Simulation summary

compound; symmetry; theory; atomic volume [Å³ per atom]
AgZn5Ga2; I4/mmm; DFT-r2SCAN; 15.8